* amorphous InGaZnO4 (cooled at 3 K/ps), metal with a share of the trapped electrons at an O vacancy holding one H (charge -1; with two electrons trapped on metals): LAK on r2SCAN geometries (remark: such values missed their lab check; a learned potential made the glass; most sites may ionize in a larger cell; most sites are probably less stable than at charge +1) mean abs(C_Q) of ⁶⁷Zn for 6 sites with Zn as that atom 21.5 MHz, smallest absolute ⁶⁷Zn quadrupole coupling constant C_Q among 6 sites occupied by Zn 14.2 MHz, greatest magnitude of C_Q = e²qQ/h for ⁶⁷Zn among 6 sites where the species is Zn 30.5 MHz, 1σ width of the distribution of zinc-67 quadrupolar coupling (C_Q) magnitudes over 6 Zn sites 6.1 MHz